Calculations on ZrSnO₄ (P2/c) with r2SCANh yield a total (electronic + ionic) dielectric constant of 17.4.